DFT results

Task: estimate the r2SCAN meta-GGA result for CuZn₃Ga (Cmcm).
Answer: mean Cu Bader volume 13.8 Å³, mean Zn Bader volume 14.0 Å³ and mean Ga Bader volume 15.9 Å³

Task: estimate the r2SCAN+rVV10 result for K2TlCeSe4 (P2/m).
Answer: average Bader charge of K 0.80 e, average Bader charge of Tl 0.79 e, average Bader charge of Ce 1.86 e and average Bader charge of Se -1.06 e

Task: estimate the r2SCAN meta-GGA result for La2YC6 (C2/m).
Answer: E_f -0.33 eV/atom

Task: estimate the r2SCAN+U result for Sr₂FeTeO₆ (P1̄).
Answer: shear modulus of elasticity 41.9 GPa, modulus of elasticity in tension 114 GPa, Poisson coefficient 0.36, D_calc 5.89 g cm⁻³, hydrostatic bulk modulus 134 GPa and A^U 1.7

Task: estimate the r2SCAN + SOC result for C28H24Cd2N6O12 (P-1).
Answer: SOC-corrected r2SCAN band gap 3.04 eV

Q: What does r2SCAN meta-GGA give for Zr2WZn (P4/mmm)?
A: The unscreened Drude plasma energy is 4.78 eV, the lowest of the three principal unscreened plasma energies is 3.90 eV, the lowest plasmon energy is 18.20 eV, the solar-weighted absorptance of an optically thick sample is 44 %, the visible light transmittance of a 10 nm film is 27 % and the bandwidth of hyperbolic dispersion is 0.00 eV.

Task: estimate the r2SCAN meta-GGA result for PdCu₇ (Fm3̄m).
Answer: DOS(EF) 0.26 per eV per atom

Q: What does r2SCAN meta-GGA give for ScMgGa₂ (Cmcm)?
A: The 450 nm reflectance is 56 %, the 550 nm reflectance is 54 %, the 633 nm reflectance is 55 % and the 650 nm reflectance is 55 %.

Q: What does r2SCAN meta-GGA give for Ba₄Ir₃NbO₁₂ (R3̄m)?
A: The bulk modulus B0 is 146 GPa.

Q: What does r2SCAN meta-GGA give for HfCoCu (Cmcm) (remark: metallic, and in good metals electrons carry most of the heat)?
A: The ratio of bulk to shear moduli (K/G) is 2.78, the longitudinal acoustic velocity is 4.70 km s⁻¹, the S-wave velocity VS is 2.32 km s⁻¹, the Debye-averaged speed of sound is 2.60 km s⁻¹, the Debye characteristic temperature is 320 K and the minimum phonon thermal conductivity is 0.89 W m⁻¹ K⁻¹.

Q: What does r2SCAN meta-GGA give for Pd₅AuTe (P4/mmm) (remark: metallic, and in good metals electrons carry most of the heat)?
A: The ratio of bulk to shear moduli (K/G) is 3.79, the longitudinal acoustic velocity is 4.13 km s⁻¹, the S-wave velocity VS is 1.82 km s⁻¹, the Debye-averaged speed of sound is 2.06 km s⁻¹, the Debye characteristic temperature is 237 K and the minimum phonon thermal conductivity is 0.65 W m⁻¹ K⁻¹.

Task: estimate the r2SCAN meta-GGA result for Ti₆CoNi₂ (Amm2).
Answer: absorptive part of the interband relative permittivity at 0.5 eV 49, absorptive part of the interband relative permittivity at 0.75 eV 45, absorptive part of the interband relative permittivity at 1 eV 43, absorptive part of the interband relative permittivity at 1.25 eV 36, absorptive part of the interband relative permittivity at 1.5 eV 28 and absorptive part of the interband relative permittivity at 2 eV 23

Q: What does r2SCAN meta-GGA give for BaSrPdAg (F4̄3m)?
A: The absorptive part of the interband relative permittivity at 3 eV is 8.9 and the absorptive part of the interband relative permittivity at 5 eV is 3.0.

Q: What does r2SCAN meta-GGA give for copper(II) hexafluorozirconate (CuZrF₆) (I4/mmm)?
A: The effective mass of conduction electrons within the a–b plane is 1.1 m₀.

Task: estimate the r2SCAN meta-GGA result for Ni₉Sn₂Sb (P4/mmm).
Answer: absorptive part of the interband relative permittivity at 0.5 eV 24, absorptive part of the interband relative permittivity at 0.75 eV 47, absorptive part of the interband relative permittivity at 1 eV 82, absorptive part of the interband relative permittivity at 1.25 eV 61, absorptive part of the interband relative permittivity at 1.5 eV 43 and absorptive part of the interband relative permittivity at 2 eV 18

Q: What does r2SCAN meta-GGA give for Bi₆ZnO₈(SO₄)₂ (C2)?
A: The bulk modulus B0 is 53 GPa.